First-principles data

compound, system, theory, PBEsol energy above the lower-energy polymorph reported for this attempt [meV per atom]
chalcopyrite BeCN₂, compare: structure, PBEsol against the same structure relaxed again, 78